DFT results

* gaseous TiCl2(OH)2, name: dichlorodihydroxotitanium: CCSD(T)//ωB97X-D3(BJ) (remark: not checked against measurements; a large triples correction) vertical detachment energy of the anion 2.41 eV
* HF adsorbed at 1.0 nm⁻² on hydroxylated bixbyite Y2O3(111) bearing 3.1 bridge-bonded OH per nm², reaction HF(g) → HF(surface, split or whole), 1.94 nm² cell: HSE06//r²SCAN+rVV10 (remark: not checked against measurements) ΔEr averaged over coverage from 0 to this value -2.11 eV, mean reaction energy between 0.5 nm⁻² and this coverage -2.00 eV
* C interstitial at the Σ5 (310)/[001] symmetric tilt GB in NiSi2 (fluorite structure), one solute atom per 0.92 nm²: DFT-PBEsol (remark: not checked against measurements; the fracture surfaces are metastable; the cut leaves faces that lie above the crystal's plain ones) free-surface minus interface segregation energy per solute atom (Rice-Wang, negative = embrittling), with the most stable site on either fracture surface -0.04 eV
* quartz (silica) (space group P3_221, trigonal), defect pair of a silicon vacancy defect and hydrogen in an interstitial position (Vac_{Si}–H_{i}), charge 0, spin 1/2, about C1 symmetry, nucleus: Si with 4 O at 1.61 to 1.62 Å, 3.11 Å from the atom with the most spin: DD-PBE0 on HSE06 geometries (remark: the isotropic part lacks core polarization) isotropic hyperfine constant a(²⁹Si) 0.11 MHz, ²⁹Si dipolar hyperfine coupling T (A∥ = a_iso + 2T) -0.44 MHz
* pristine Cu(111), reaction RuO4 → RuO3* + O* at a full inhibitor layer of 1-hexyne (bound by BuCCH → C6H9* + ½ H2; 6.1 per nm²), 1.48 nm² cell: r²SCAN+rVV10 (remark: not checked against measurements; the inhibitors move aside, over an unknown barrier) energy change of reaction from isolated reactants to adsorbed products -2.07 eV
* Ga2O3 in the amorphous state, O atom (bonded to 3 Ga; 3.13 Å from the defect) at interstitial H (charge -1; as a hydroxyl; nearest metals Ga at 2.3 Å, Ga at 2.5 Å, Ga at 2.6 Å, Ga at 2.9 Å and Ga at 3.2 Å): DFT-r2SCAN (remark: such values missed their lab check; a learned potential made the glass; metals trap two of the electrons, and in HSE06 such forms are almost never as stable as charge +1; includes a lasting rearrangement of the glass) ¹⁷O C_Q 6.31 MHz, asymmetry ηQ of the quadrupole coupling tensor 0.46
* an antiparallel bilayer of SnS2 on HfS2 in AbC BaC stacking, sites lettered from the bottom, anions in capitals, strained to a common lattice: optB86b-vdW (remark: not checked against measurements) electrostatic potential difference (vacuum above minus vacuum below) -55.0 mV, interlayer shear mode frequency in the rigid-layer approximation 13.9 1/cm, rigid-layer LBM frequency 31.6 1/cm
* AlClI adsorbed on Al/Ni-terminated NiAl(110): optB88-vdW//rev-vdW-DF2 (remark: the same calculation in rev-vdW-DF2 missed its lab check; some starts fell apart, so it may be short-lived) formation energy referenced to solid Al and gas-phase HCl, HI and H2 -3.60 eV
* the aqueous cleavage of the Si-H bond of Si(GeH3)2(SiH3)-H (a cluster model of SiGe) by OH⁻, 3 further explicit waters, etchant at 1 mol/L, an alternative to the lowest path found, associative path: ωB97M-V/SMD//B3LYP-D4 (remark: this method missed its lab check) activation free energy at 25 °C (largest rise from the reactants or any earlier minimum) 81.6 kJ mol⁻¹
* elementary step HCOOH* → HCOO* + H* over Ru(0001) in the presence of 1.3 adsorbed PhEt molecules per nm², 1.59 nm² cell, PhEt: ethylbenzene: r²SCAN+rVV10//rev-vdW-DF2 (remark: the same calculation in rev-vdW-DF2 missed its lab check on clean surfaces' barriers) activation barrier relative to the adsorbed reactant 0.21 eV, ETS − E(separately adsorbed products) 1.61 eV
* beta-Si3N4 (space group P63/m), Mn on Si's site, charge -2, spin 5/2, about Cs symmetry, nucleus: Mn with 4 N at 1.97 to 1.99 Å, part of the defect and with the most spin: DD-PBE0 on HSE06 geometries (remark: transition-metal guests' couplings missed their lab check; the orbital term is left out, and may be large) isotropic hyperfine constant a of ⁵⁵Mn -112 MHz, ⁵⁵Mn dipolar HFC constant (A∥ − A_iso)/2 -1.20 MHz
* Hf0.5Zr0.5O2:Zn (Pca2₁, 9.38% cation-site substitution, 4.69% of O sites vacant for charge balance), stress-free, one quasi-random Zr15Hf14Zn3O61 cell: DFT-PBEsol (remark: not checked against measurements) unit-cell parameter a 5.200 Å, b-axis length 5.036 Å, lattice parameter c 5.068 Å
* alpha-alumina (space group R-3c, rhombohedral), magnesium in an interstitial position (Mg_{i}): DD-RSH-CAM (remark: a lower state may be missing; the host's gap may be too wide; this method missed its lab check) (2+/+) defect level above the top of the valence band 8.95 eV, (2+/+) defect level below the bottom of the conduction band 1.03 eV, (+/0) defect level above the top of the valence band 9.19 eV, donor ionization energy (+/0) 0.79 eV
* In2O3 (cubic, Ia-3) with 6.25% Ga occupancy of the In sublattice (1.9×10²¹ cm⁻³), periodic array of neutral dopants, site beside 6 O, at the undoped r2SCAN lattice, a competing form, moved to the site beside 6 O, site symmetry 2: DFT-r2SCAN (remark: not checked against measurements) energy relative to the preferred form with site symmetry -3 0.11 eV, average distance from Ga to its nearest neighbors 2.070 Å, shortest Ga nearest-neighbor distance 2.001 Å, longest first-neighbour distance around the gallium atom 2.138 Å, deviation of the gallium position from the ideal site 0.01 Å
* the asymmetric 77° grain boundary (3 -1 0)/(1 1 0) in δ-Ni2Si: LAK + Landauer transport (remark: the same calculation in r2SCAN missed its lab check on pure metals' clean boundaries; may depend on the cell's size; may not be converged) specific resistance 1.48 fΩ m², R̄ (incident from (3 -1 0) grain) 48.4 %, R̄ (incident from (1 1 0) grain) 50.4 %, conductance per area from the Landauer formula 0.3330 ×10¹⁵ S/m²
* ion-pair production in the gas phase (e + VO2(OH) → VO2⁺ + OH⁻ + e): ωB97M-V//ωB97X-D3(BJ) (remark: not checked against measurements) thermochemical reaction threshold ΔE(0 K) 11.52 eV